Computed values

Formula	Space group	Case	Method	Result
AlBNP	P3m1, no. 156	lattice fixed to that of AlBNAs	DFT (r2SCAN)	mean nearest-neighbour distance 1.809 Å; ⟨d$_{NN}$⟩ (P site, 3-fold coordination) 2.024 Å
Ru$_3$Rh	Pm$\bar{3}$m, no. 221	+3% biaxial strain in (110), no Poisson relaxation	DFT (PBEsol)	mean nearest-neighbour distance 2.665 Å; minimum distance from Ru to its nearest neighbors 2.665 Å; longest center-to-vertex distance in the Ru coordination polyhedron 2.745 Å